{"compound": "bixbyite yttrium(III) oxide", "system": "point defect Si_Y, charge -1, on the Y site with 6 O at 2.25 to 2.33 Å, atom: Y with 6 O at 2.25 to 2.47 Å and 1 Si at 2.90 Å, 2.9 Å from the defect", "method": "r2SCAN meta-GGA", "net Bader charge on Y in the ground state [e]": 2.14, "defect-induced change in the Bader charge on yttrium [e]": -0.07}